## Ga3 In3 S1 Se5 [Cm, no. 8], two-dimensional crystal, 2 layers thick
r2SCAN+rVV10 results
calculated energy gap: 1.66 eV

## YNiGe2 [Cmcm], (001) surface, 8.3 Å film
DFT-PBEsol results
calculated energy gap: 0.00 eV

## Au2 Rh1 Sc1 [I-4m2, no. 119], (100)-oriented surface, 4.0 Å thick layer
DFT-HSE06 results
calculated energy gap: 0.00 eV

## Co2 Ni6 Pt1 [C2/m, no. 12]
DFT-HSE06 results
calculated energy gap: 0.00 eV

## La6In2Sb [P-62m], (10-10) surface, 15.1 Å film
DFT-HSE06 results
calculated energy gap: 0.00 eV

## Cu2Al5, (101) film, about 8 Å thick
DFT-HSE06 results
calculated energy gap: 0.00 eV

## In1 Mo3 S3 [P63/m, no. 176], (0001)-oriented surface, 8.8 Å thick layer
DFT-r2SCAN results
calculated energy gap: 0.00 eV

## S1 Se1 Te1 Y2 [Cm, no. 8]
GW (G0W0@r2SCAN) results
calculated energy gap: 2.59 eV